Calculated properties

At the r2SCAN+rVV10 level, the ligand transfer O* + PF5 → O-PF4* + F*, which hands F to a top Mg atom (originally bonded to 5 O) on MgO (100) surface, no adsorbates (1.41 nm² cell) (remark: the saddle covers only part of the step; the saddle may be that of another motion) shows a F-Mg separation at the saddle point (bond formed in the reaction) of 2.03 Å, a P-O separation at the saddle point (bond formed in the reaction) of 1.52 Å, a phosphorus-fluorine distance in the transition-state geometry, for the bond that breaks of 4.02 Å and a lower bound on the imaginary frequency of the transition state of 127 cm-1.

At the optB88-vdW on rev-vdW-DF2 geometries level, an ordered monolayer of the thiol C6H6S (R-SH → RS* + H*, R = phenyl, H* on a surface anion) on clean (10-10) facet of GaN (2.43 molecules per nm², 2 per cell) (remark: not checked against measurements) shows a ΔE_rxn per molecule (vs uncoated surface + gas, negative if favourable) of -3.40 eV.